Task: estimate the DFT (PBEsol) result for the band of the bend of OH bonded to Si (mixed with the Si-O stretch of OH bonded to Si; the higher in wavenumber of 2 such; 2 modes per cell) at the reacting site before the step O-H* + O-MoCl4* → (O)2MoCl3* + HCl (earlier: MoCl5 binds at O-H and loses Cl as HCl) on amorphous SiO₂ surface with 4.1 OH groups per nm² (1.5 nm² cell) (remark: not checked against measurements; one small patch, and a learned potential made the glass).
Answer: infrared band strength per cell for out-of-plane polarisation 22 km/mol

Q: What does rev-vdW-DF2 give for the band of the rock of GeH3 bonded to Ge (2 modes per cell) at the reacting site before the step GeH3* → GeH* + H2(g) (at two bonded surface atoms (Ge-GeH3 and Ge-H)) on otherwise H-covered Si(110) (1.3 nm² cell) (remark: not checked against measurements)?
A: The infrared band strength per cell for out-of-plane polarisation is 1.7 km/mol.